DFT results

amorphous hydrogenated silicon with 10 at.% hydrogen content (simulated as H₁₂Si₁₀₈), reaction Si-H + HCl → Si-Cl + H2 of one molecule with one Si-H bond, reacting bond 1.49 Å long, chosen for a low transition-state energy, attacked atom Si bonded to H (1.49 Å) and three Si (2.34, 2.36, 2.37 Å), leaving atom H bonded to 1 Si; r²SCAN+rVV10 (remark: this method missed its lab check on reaction energies; a learned potential made the glass; some cells of the glass have a lower form); reaction free energy (25 °C, 1 bar of each gas, by-product in the gas phase) 0.11 eV; reaction free energy (400 °C, 1 bar of each gas, by-product in the gas phase) 0.21 eV; reaction free energy (900 °C, 1 bar of each gas, by-product in the gas phase) 0.33 eV
amorphous SiOCN network in which 11% of the atoms are hydrogen (simulation cell Si₄₀O₄₀N₁₈C₁₀H₁₄), reaction Si-C + CH3OH → Si-OCH3 + H-C of one molecule with one Si-C bond, cleavage of one 1.91 Å bond chosen for a low-lying transition state, between an attacked Si bonded to 1 O and 3 C and a leaving C bonded to 4 Si at 106°, 107° and 122° to the cleaved bond; r²SCAN+rVV10 (remark: this method missed its lab check on reaction energies; the glass is a bond-switching model); ΔG_rxn (25 °C, each gas at 1 bar) 0.78 eV; ΔG_rxn (400 °C, each gas at 1 bar) 1.51 eV; ΔG_rxn (900 °C, each gas at 1 bar) 2.45 eV
amorphous Ta3N5, reaction Ta-N + HBr → Ta-Br + H-N of one molecule with one Ta-N bond, at one 1.94 Å bond picked for a low product, with the attacked Ta bonded to 5 N, and the leaving N to 3 Ta at angles of 100° and 102° to the bond; r²SCAN+rVV10 (remark: this method missed its lab check on reaction energies; a learned potential made the glass; other bonds change too; the search is unsure in glasses with a metal; the molecule falls apart with no barrier; the attacked bond doesn't fully break); ΔG_rxn (25 °C, each gas at 1 bar) 0.00 eV; ΔG_rxn (400 °C, each gas at 1 bar) 0.62 eV; ΔG_rxn (900 °C, each gas at 1 bar) 1.42 eV
MgSiO₃ in the amorphous state, reaction Si-O + HCl → Si-Cl + H-O of one molecule with one Si-O bond, at one 1.57 Å bond between the attacked Si (bonded to 4 O) and the leaving O (bonded to 1 Si and 1 Mg, bond angle 117°), selected for its low transition state; r²SCAN+rVV10 (remark: this method missed its lab check on reaction energies; a learned potential made the glass; other bonds change too; the search is unsure in glasses with a metal; the molecule splits at another bond first; the attacked bond doesn't fully break); ΔG_rxn (25 °C, each gas at 1 bar) 1.75 eV; ΔG_rxn (400 °C, each gas at 1 bar) 2.37 eV; ΔG_rxn (900 °C, each gas at 1 bar) 3.18 eV
Nb₂O₅ in the amorphous state, reaction Nb-O + CH3OH → Nb-OCH3 + H-O of one molecule with one Nb-O bond, a single typical 2.05 Å bond between the attacked Nb (bound to 7 O) and the leaving O (bound to 2 Nb, bond angle 110°); r²SCAN+rVV10 (remark: this method missed its lab check on reaction energies; a learned potential made the glass; other bonds change too; the search is unsure in glasses with a metal; the attacked bond doesn't fully break); ΔG_rxn (25 °C, each gas at 1 bar) 0.73 eV; ΔG_rxn (400 °C, each gas at 1 bar) 1.51 eV; ΔG_rxn (900 °C, each gas at 1 bar) 2.50 eV
GeS₂ in the amorphous state, reaction S-S + HBr → S-Br + H-S of one molecule with one S-S bond, at a single 2.05 Å bond chosen to give a low transition state, with the attacked S bonded to 1 S and 1 Ge and the departing S bonded to 1 S and 1 Ge at 101° to the bond; r²SCAN+rVV10 (remark: this method missed its lab check on reaction energies; a learned potential made the glass); ΔG_rxn (25 °C, each gas at 1 bar) 0.22 eV; ΔG_rxn (400 °C, each gas at 1 bar) 0.72 eV; ΔG_rxn (900 °C, each gas at 1 bar) 1.36 eV
organosilicate glass (SiCOH) with one methyl group to each Si (modelled as Si22C22O33H66), reaction Si-O + CH3OH → Si-OCH3 + H-O of one molecule with one Si-O bond, at one 1.63 Å bond picked as typical, with the attacked Si bonded to 3 O and 1 C, and the leaving O to 2 Si at an angle of 148° to the bond; r²SCAN+rVV10 (remark: this method missed its lab check on reaction energies; the glass is a bond-switching model); ΔG_rxn (25 °C, each gas at 1 bar) 0.69 eV; ΔG_rxn (400 °C, each gas at 1 bar) 1.35 eV; ΔG_rxn (900 °C, each gas at 1 bar) 2.18 eV
methylated silica glass (SiCOH) with three Si atoms per methyl group (simulation cell Si₃₀C₁₀O₅₅H₃₀), reaction Si-CH3 + H2S → Si-SH + CH4 of one molecule with one Si-CH3 bond, one typical bond, r = 1.83 Å, θ(Si–C–X) = 110°/111°/112°, nearest neighbors of attacked Si: 3 O and 1 C, of leaving C: 3 H and 1 Si; r²SCAN+rVV10 (remark: this method missed its lab check on reaction energies; the glass is a bond-switching model); reaction free energy (25 °C, 1 bar of each gas, by-product in the gas phase) -0.50 eV; reaction free energy (400 °C, 1 bar of each gas, by-product in the gas phase) -0.45 eV; reaction free energy (900 °C, 1 bar of each gas, by-product in the gas phase) -0.36 eV